Simulation summary

1T-HfS<sub>2</sub> in #164, +2.25% shear, axes [1-100] and [11-20] by PBE+D3(BJ) -> mean NN distance 2.527 Å, shortest Hf–X distance (X in the first shell) 2.527 Å, maximum first-shell bond length around hafnium 2.545 Å